DFT results

## Si3 Ti2 (Immm)
DFT (r2SCAN) results
calculated electronic band gap: 0.00 eV